Task: estimate the DFT (r2SCAN) result for the Al-C pair (Al_Si–C_N) in Si2N2O (Cmc21) (charge 0, C1 symmetry).
Answer: ⟨d(C–Si)⟩ over 2 Si neighbors of the defect C 1.817 Å and total spin moment m_spin 0 μ_B